Simulation summary

crystal & symmetry & system & method & remark & result \\
\hline
Y3SeS2F3 & R32 & - & r2SCAN meta-GGA & - & static dielectric constant κ 17.8 \\
Sn6SiS8 & F-43m & - & r2SCAN+rVV10 & - & highest Γ-point phonon frequency of the simulation cell 533.2 cm^-1 \\
ordered Sc0.25Ga0.5Al0.25N & P3m1 & -1.5% equibiaxial strain in (0001) & HSE06+BSE & - & n at 589 nm including e–h interaction 2.443 \\
ZrNb2 & Cmcm & - & PET-MAD-S 1.6 (machine-learned potential) & without LO-TO splitting & highest optical phonon frequency at Γ 204 cm^-1 \\